First-principles data

At the HSE06 ΔSCF on r2SCAN geometries level, a Zn atom (neighbours O at 1.98, 2.00 and 2.12 Å; H at 1.62 Å; nearest metal In at 3.02 Å; 1.62 Å from the defect) at an O vacancy holding one H (charge +1; as H on metal; the missing O was bonded to 3 In and 1 Zn; nearest metals In at 1.9 Å, Zn at 2.0 Å, In at 2.5 Å, In at 3.1 Å and Zn at 3.5 Å) in amorphous phase of In-Ga-Zn-O with 4:2:3 cation stoichiometry (remark: not checked against measurements; a learned potential made the glass; without the cell's charged background, about 0.2 eV higher per unit of positive charge) shows a Zn 2p binding energy relative to the average for zinc in the defect-free film of 0.46 eV. At the HSE06 ΔSCF on r2SCAN geometries level, a Zn atom (neighbours O at 1.90, 1.96, 1.98 and 2.05 Å; nearest metal Zn at 3.07 Å; 2.46 Å from the defect) at interstitial H (charge +1; as a hydroxyl; nearest metals Zn at 2.5 Å, Zn at 2.5 Å, In at 2.8 Å, Zn at 3.4 Å and In at 3.5 Å) in amorphous InGaZnO4 of low density (5.53 g/cm³) (remark: not checked against measurements; a learned potential made the glass; without the cell's charged background, about 0.2 eV higher per unit of positive charge) shows a Zn 2p binding energy relative to the average for zinc in the defect-free film of 0.09 eV. According to r2SCAN ΔSCF, the nearest metal to an H on metal at interstitial H (charge -1) in amorphous In-Zn oxide (In:Zn = 1:3) (remark: not checked against measurements; a learned potential made the glass; without the cell's charged background, about 0.2 eV higher per unit of positive charge; some sites include a lasting rearrangement of the glass; most sites probably have a lower form) has a Zn 2p core-level shift (CLS) averaged over 15 Zn sites and referenced to the mean Zn binding energy in the defect-free film of 0.11 eV, a Zn 2p CLS (min. of 15 Zn sites, site BE minus average Zn BE in the defect-free film) of -0.25 eV, a maximum ΔE_B(Zn 2p) over 15 Zn-occupied sites, referenced to the mean for Zn in the defect-free film of 0.35 eV, a Zn 2p core-level binding energy shift relative to the Zn average in the defect-free film, averaged over the 10 sites bonded to 3 O and 1 H of 0.20 eV and a Zn 2p core-level binding energy shift relative to the Zn average in the defect-free film, averaged over the 4 sites bonded to 4 O and 1 H of -0.04 eV. According to r2SCAN ΔSCF, a Zn atom (neighbours O at 1.91, 1.99, 2.06 and 2.18 Å; nearest metal Zn at 2.67 Å; 2.04 Å from the defect) at an O vacancy (charge +2; the missing O was bonded to 1 In, 2 Ga and 1 Zn; nearest metals Zn at 2.0 Å, In at 2.1 Å, Ga at 2.2 Å, Ga at 2.3 Å and In at 3.7 Å) in amorphous phase of In-Ga-Zn-O with 3:1:2 cation stoichiometry (remark: not checked against measurements; a learned potential made the glass; includes a lasting rearrangement of the glass; without the cell's charged background, about 0.2 eV higher per unit of positive charge) has a Zn 2p binding energy relative to the average for zinc in the defect-free film of 0.39 eV.